Calculated properties

| Compound | Symmetry | Functional | Result | measured |
|---|---|---|---|---|
| KLaNb4O12 | #26 | r2SCAN meta-GGA | volumetric mass density 5.15 g/cm³; E_compound − E_competing phases 3 meV/atom; atomization energy per atom 6.64 eV/atom | - |
| Ca11LaPd11ScF72 | P1 | r2SCAN meta-GGA | volumetric mass density 3.89 g/cm³; atomization energy per atom 4.08 eV/atom | - |
| CaRh2P | Cmcm | r2SCAN meta-GGA | volumetric mass density 6.70 g/cm³; E_compound − E_competing phases -29 meV/atom; atomization energy per atom 5.04 eV/atom; total DOS at the Fermi energy 0.40 per eV per atom | - |
| LiFe2Ir4Ga | I41/amd | r2SCAN meta-GGA | volumetric mass density 15.10 g/cm³; E_compound − E_competing phases 19 meV/atom; atomization energy per atom 5.58 eV/atom; total DOS at the Fermi energy 0.31 per eV per atom | - |
| MnNiO4Zn | #91 | r2SCAN+U | volumetric mass density 5.69 g/cm³; E_compound − E_competing phases -41 meV/atom | - |
| BaCu2O4 | #128 | r2SCAN+U | volumetric mass density 4.95 g/cm³ | - |
| AlN2Ta | #194 | r2SCAN meta-GGA | volumetric mass density 10.34 g/cm³; E_compound − E_competing phases 102 meV/atom; atomization energy per atom 6.67 eV/atom; total DOS at the Fermi energy 0.01 per eV per atom | - |
| hexagonal Gd2O3 | - | r2SCAN meta-GGA | volumetric mass density 8.48 g/cm³; E_compound − E_competing phases 30 meV/atom; atomization energy per atom 7.00 eV/atom | Gd2O3 (phase not stated): density = 7.41 g/cm³ (theoretical (fully dense)) |
| LiO16V7 | #6 | r2SCAN meta-GGA | volumetric mass density 3.82 g/cm³; E_compound − E_competing phases 29 meV/atom; atomization energy per atom 5.88 eV/atom; total DOS at the Fermi energy 0.18 per eV per atom | - |
| Hf5Ru6Ga2 | I4/mmm | r2SCAN meta-GGA | volumetric mass density 12.92 g/cm³; E_compound − E_competing phases 0 meV/atom; atomization energy per atom 6.56 eV/atom; total DOS at the Fermi energy 0.11 per eV per atom | - |
| BaS5Si2 | #121 | r2SCAN meta-GGA | volumetric mass density 2.30 g/cm³; E_compound − E_competing phases 81 meV/atom; atomization energy per atom 4.47 eV/atom | - |
| Y2HgTe4 | Fd-3m | r2SCAN+rVV10 | volumetric mass density 5.98 g/cm³; E_compound − E_competing phases 30 meV/atom; atomization energy per atom 3.98 eV/atom; total DOS at the Fermi energy 0.03 per eV per atom | - |
| As4BeSi2Zn | #82 | r2SCAN meta-GGA | volumetric mass density 4.43 g/cm³; E_compound − E_competing phases 10 meV/atom; atomization energy per atom 3.54 eV/atom | - |
| N5Sc5Ta2 | #139 | r2SCAN meta-GGA | volumetric mass density 7.11 g/cm³; E_compound − E_competing phases 90 meV/atom; atomization energy per atom 6.73 eV/atom; total DOS at the Fermi energy 0.37 per eV per atom | - |
| Mg3N4W | #217 | r2SCAN meta-GGA | volumetric mass density 6.41 g/cm³; E_compound − E_competing phases 78 meV/atom; atomization energy per atom 5.03 eV/atom | - |
| 2H-NbTe2 | P63/mmc | r2SCAN+rVV10 | volumetric mass density 7.02 g/cm³; E_compound − E_competing phases -48 meV/atom; atomization energy per atom 4.47 eV/atom; total DOS at the Fermi energy 0.47 per eV per atom | NbTe2 (C2/m): density = 7.6 g/cm³ |
| B3Li3O12Te2 | #230 | r2SCAN meta-GGA | volumetric mass density 4.80 g/cm³; atomization energy per atom 4.96 eV/atom | - |
| Al2S3 | #164 | vdW-DF3-opt2 | volumetric mass density 2.52 g/cm³ | Al2S3 (hexagonal, P63mc): density = 2.37 g/cm³ |
| Be2Cu2Ni | #139 | r2SCAN meta-GGA | volumetric mass density 7.07 g/cm³; E_compound − E_competing phases 2 meV/atom; atomization energy per atom 4.24 eV/atom; total DOS at the Fermi energy 0.32 per eV per atom | - |
| C2F6N4ThY8 | #8 | r2SCAN meta-GGA | volumetric mass density 6.08 g/cm³; E_compound − E_competing phases 32 meV/atom; atomization energy per atom 6.30 eV/atom; total DOS at the Fermi energy 0.15 per eV per atom | - |
| RbPb2I4Br | I4/mcm | vdW-DF3-opt2 | volumetric mass density 6.14 g/cm³; E_compound − E_competing phases -3 meV/atom | - |
| Ga2Ir2Sn | #54 | r2SCAN meta-GGA | volumetric mass density 12.88 g/cm³; E_compound − E_competing phases 27 meV/atom; atomization energy per atom 5.01 eV/atom; total DOS at the Fermi energy 0.16 per eV per atom | - |
| Cr5MnO28ReSc4 | #1 | r2SCAN+rVV10 | volumetric mass density 3.08 g/cm³; atomization energy per atom 5.49 eV/atom | - |
| As24La29Se3Te4 | #139 | r2SCAN+rVV10 | volumetric mass density 6.13 g/cm³; E_compound − E_competing phases 51 meV/atom; atomization energy per atom 5.41 eV/atom; total DOS at the Fermi energy 0.19 per eV per atom | - |